DFT results

Q: What does DFT-PBE give for Be$_{3}$Ru$_{2}$Sc in P6/mmm, No. 191?
A: The atomic volume is 12.8 A^3/atom.